AuBiO<sub>2</sub> in C2/c by r²SCAN → average volume per atom 19.3 A^3/atom
Tm<sub>3</sub>S<sub>4</sub> in Cmmm by r²SCAN → average volume per atom 22.7 A^3/atom
VBe<sub>4</sub>S<sub>5</sub> in P3m1 by r²SCAN+rVV10 → average volume per atom 14.8 A^3/atom
Cu2ZnGaTe4 in I-42m by r²SCAN+rVV10 → average volume per atom 26.5 A^3/atom